First-principles data

## CsBi(SO₄)₂ [R3̄]
r²SCAN results
distance to the next valence band: 0.32 eV

## Cs₂PbGeCl₆ [Fm3̄m]
r²SCAN+rVV10 results
distance to the next valence band: 2.63 eV

## cesium thorate [C2/m]
r²SCAN results
distance to the next valence band: 0.02 eV

## CsPO₂N₂H₄ [P4₃2₁2]
r²SCAN results
distance to the next valence band: 0.00 eV

## Tl₂PbIn₂Cl₆ [C2/m]
r²SCAN+rVV10 results
distance to the next valence band: 0.71 eV

## BaAgInP₂ [C2/m]
r²SCAN+rVV10 results
distance to the next valence band: 0.48 eV

## Rb₂AgBiF₆ [P2₁/c]
r²SCAN results
distance to the next valence band: 0.00 eV

## double perovskite Ba₂ScNbO₆
r²SCAN results
distance to the next valence band: 0.00 eV